DFT results

With r2SCAN+rVV10, we obtain for the etch step *Ni + *F → NiF(g) (the Ni is an adatom, and takes F from the terrace) on Ni(111) with 1.2×10¹⁴ F/cm² on its terrace (surface unit cell of 0.83 nm²) a Ni-F separation at the saddle point (bond formed in the reaction) of 2.43 angstrom, a Ni–F separation at the saddle point (shortest of 3 bonds broken in the reaction) of 2.05 angstrom, a length of the longest of 3 scissile Ni-F bonds in the transition-state geometry of 2.27 angstrom and a lower bound on ν‡, the imaginary frequency at the saddle point of 159 cm-1.